Calculated properties

With r2SCAN, we obtain for LuAsS2 [Cm] a polycrystalline transverse sound velocity of 1.798 km/s and a Debye temperature derived from elastic moduli of 200.6 K. Calculations on ordered Cd0.25Hg0.5Zn0.25Te0.75S0.25 [Cm] with PBEsol yield a polycrystalline transverse sound velocity of 1.552 km/s and a Debye temperature derived from elastic moduli of 166.6 K.